Relaxed structures from a DFT study of the reaction CH3CH2I* → CH3CHI* + H* on Mo(110) precovered with 1.7 PhEt per nm²

They can include metastable forms and reference structures, such as a clean host or a free molecule. Learned potentials proposed many of the starting structures, and made any amorphous part.

A slab (C24H30Mo100), relaxed in rev-vdW-DF2 with the first 50 atoms held:
154
Lattice="13.6343 0 0 -4.5448 12.8545 0 0 0 25" pbc="T T F"
Mo 0 0 6
Mo 2.727 0 6
Mo 5.454 0 6
Mo 8.181 0 6
Mo 10.907 0 6
Mo -0.909 2.571 6
Mo 1.818 2.571 6
Mo 4.545 2.571 6
Mo 7.272 2.571 6
Mo 9.998 2.571 6
Mo -1.818 5.142 6
Mo 0.909 5.142 6
Mo 3.636 5.142 6
Mo 6.363 5.142 6
Mo 9.089 5.142 6
Mo -2.727 7.713 6
Mo 0 7.713 6
Mo 2.727 7.713 6
Mo 5.454 7.713 6
Mo 8.181 7.713 6
Mo -3.636 10.284 6
Mo -0.909 10.284 6
Mo 1.818 10.284 6
Mo 4.545 10.284 6
Mo 7.272 10.284 6
Mo 0.909 1.286 8.226
Mo 3.636 1.286 8.226
Mo 6.363 1.286 8.226
Mo 9.089 1.286 8.226
Mo 11.816 1.286 8.226
Mo 0 3.856 8.226
Mo 2.727 3.856 8.226
Mo 5.454 3.856 8.226
Mo 8.181 3.856 8.226
Mo 10.907 3.856 8.226
Mo -0.909 6.427 8.226
Mo 1.818 6.427 8.226
Mo 4.545 6.427 8.226
Mo 7.272 6.427 8.226
Mo 9.999 6.427 8.226
Mo -1.818 8.998 8.226
Mo 0.909 8.998 8.226
Mo 3.636 8.998 8.226
Mo 6.363 8.998 8.226
Mo 9.089 8.998 8.226
Mo -2.727 11.569 8.226
Mo 0 11.569 8.226
Mo 2.727 11.569 8.226
Mo 5.454 11.569 8.226
Mo 8.181 11.569 8.226
Mo 2.713 -0.001 10.448
Mo 10.896 0.003 10.44
Mo 4.553 2.569 10.444
Mo 12.72 2.575 10.438
Mo 0.896 5.138 10.44
Mo 6.369 5.146 10.438
Mo 0.009 7.691 10.446
Mo 2.724 7.721 10.43
Mo 8.179 7.711 10.439
Mo -3.632 10.282 10.426
Mo 4.558 10.288 10.449
Mo 5.441 0.001 10.457
Mo 8.168 0.002 10.473
Mo 13.615 0.009 10.469
Mo 1.81 2.586 10.472
Mo 7.271 2.58 10.454
Mo 10.007 2.559 10.456
Mo -1.813 5.147 10.467
Mo 3.625 5.144 10.47
Mo 9.087 5.146 10.458
Mo 5.456 7.71 10.478
Mo 10.892 7.727 10.451
Mo -0.892 10.267 10.467
Mo 1.84 10.28 10.453
Mo 7.288 10.278 10.469
Mo 8.178 11.576 12.533
Mo 3.64 1.285 12.612
Mo 6.338 1.284 12.609
Mo 9.033 1.276 12.571
Mo 2.778 3.831 12.563
Mo 5.446 3.839 12.593
Mo 8.163 3.811 12.56
Mo 10.89 3.857 12.631
Mo 4.558 6.383 12.569
Mo 10.016 6.439 12.638
Mo -0.922 6.493 12.561
Mo -1.803 9.039 12.554
Mo 6.361 9.015 12.644
Mo -2.728 11.579 12.573
Mo -0.013 11.608 12.583
Mo 2.693 11.57 12.589
Mo 5.448 11.576 12.57
Mo 0.929 1.276 12.651
Mo 11.802 1.276 12.725
Mo 0.006 3.866 12.699
Mo 1.829 6.444 12.662
Mo 7.27 6.414 12.726
Mo 0.881 9.008 12.736
Mo 3.618 8.998 12.699
Mo 9.1 9.022 12.721
C 3.369 7.248 14.624
C -0.313 1.279 14.748
C 7.594 9.023 14.744
C 0.505 2.49 14.777
C 11.264 2.647 14.772
C 12.076 3.859 14.758
C 8.884 6.469 14.789
C 2.085 6.593 14.837
C 0.903 7.416 14.754
C 9.671 7.696 14.785
C 6.8 7.798 14.784
C 2.294 9.474 14.825
C 11.881 1.347 14.934
C -0.125 3.777 14.913
C 7.451 6.523 14.939
H 4.24 6.618 14.898
C 3.495 8.684 14.871
C 0.959 8.882 14.9
C 9.034 8.988 14.932
H 0.16 0.36 15.112
H 1.53 2.401 15.147
H 10.235 2.73 15.136
H 11.611 4.785 15.111
H 9.367 5.551 15.14
H -0.046 6.962 15.086
H 10.704 7.63 15.141
H 7.106 9.937 15.104
H 5.797 7.872 15.194
H 2.369 10.513 15.175
H 2.063 5.628 15.347
H 0.395 4.575 15.442
H 6.931 5.71 15.445
H 4.361 9.097 15.392
H -1.073 9.158 15.5
H -2.902 10.177 15.508
H 9.191 11.026 15.546
H 7.014 12.16 15.501
H 10.115 0.319 15.583
H -0.104 10.63 15.566
C 11.199 0.309 15.798
C -0.076 9.545 15.782
C 9.671 10.06 15.787
C 11.45 0.532 17.295
C 0.171 9.305 17.277
C 9.543 9.774 17.289
H 12.526 0.489 17.524
H 0.17 8.229 17.51
H 11.077 1.517 17.614
H 10.049 8.833 17.555
H 1.147 9.712 17.583
H 8.487 9.684 17.585
H -0.606 9.788 17.888
H -3.638 10.583 17.882
H 6.398 12.618 17.897
